Computed values

Crystal  Space group  System  Method  Electronic DOS in a window of about ±0.4 eV centered on the Fermi energy [states/eV per atom]
Ti2Pt2NiCuAl2  P-4m2, tetragonal  zinc on the copper site, sublattice concentration 1/4  GGA-PBEsol  0.593